formula; symmetry; system; functional; remark; ω_max(Γ) [cm⁻¹]
Mg₂SeTe; P3m1, no. 156; at 6 GPa; r2SCAN meta-GGA; without LO-TO splitting; 344
InAuS₂; P4̄m2, no. 115; -; DFT (PBEsol); without LO-TO splitting; 287
ZnSr₅O₆; C2/m, no. 12; -; DFT (PBEsol); without LO-TO splitting; 448
Pb₃ZnS₄; C2/m, no. 12; -; r2SCAN meta-GGA; "doubtful: it relaxed to a cell whose proportions differ from the given one's by over 8%; without LO-TO splitting"; 405
Hf2GaN; P63/mmc; +1% uniaxial strain along [1-100]; PET-OMat-S (machine-learned potential); without LO-TO splitting; 533
Sn2S; P63/mmc; -; DFT (PBEsol); without LO-TO splitting; 150
V₂CSe₂; R3̄m, no. 166; -; rVV10; without LO-TO splitting; 577
In2AlNP2; I-4m2; -; HSE06 hybrid DFT; without LO-TO splitting; 492
Pb₂SSe; I4₁/amd, no. 141; at 1 GPa; DFT (PBEsol); without LO-TO splitting; 184
NiTaSi; F4̄3m, no. 216; +2% equibiaxial strain in (001); r2SCAN meta-GGA; without LO-TO splitting; 318
InZnSr₄; P4/mmm, no. 123; uniaxially strained by +2.4% along [001], zero transverse strain; DFT (PBEsol); without LO-TO splitting; 109
Al₅GaP₅As; Cm, no. 8; -2% equibiaxial strain in (001); DFT (PBEsol); without LO-TO splitting; 451